DFT results

- WRu3Si2 (P4/mmm), Ge substituting for Si, 5.56% Ge: PBEsol (remark: doubtful) DOS near E_F (about ±0.4 eV) 0.435 states/eV per atom